DFT results

| Compound | Space group | Case | Functional | Average high-frequency dielectric constant | Orientationally averaged refractive index in the long-wavelength limit | Δn (ne − no) | lab value |
|---|---|---|---|---|---|---|---|
| rock-salt SrTe | Fm-3m | -3.6% biaxial strain in the (111) plane, other dimensions held | DFT-r2SCAN | 5.728 | 2.393 | 0.009 | unstrained SrTe (Fm-3m): refractive index = 2.41 (at 589 nm) |